First-principles data

NH3-mediated Si–O bond hydrolysis in Si(OSiH3)2F–OSiH3 (SiO2 cluster model) in water, 3 added explicit waters, c(etchant) = 1 mol/L, along the associative path | ωB97M-V/SMD//B3LYP-D4 (remark: this method missed its lab check) | overall free-energy barrier ΔG‡ (25 °C, largest climb from the reactants or any earlier minimum) 54.8 kJ/mol | log10(k_Eyring/s⁻¹) per bond at 25 °C with 1 mol/L etchant 3.2 | log_10 of the second-order transition-state theory rate constant per bond in M⁻¹ s⁻¹ (25 °C, dilute limit) 3.2